{"formula": "Ca2MgCo2 intermetallic", "sg": "Immm, #71", "case": "constrained to the Ca2MgRh2 lattice", "xc": "LDA", "near-Fermi-level density of states (DOS, window half-width ≈ 0.2 eV) [states/eV per atom]": 1.103, "spin polarization around the Fermi energy [%]": -63.51, "largest local magnetic moment (spin contribution) [μB]": 0.728}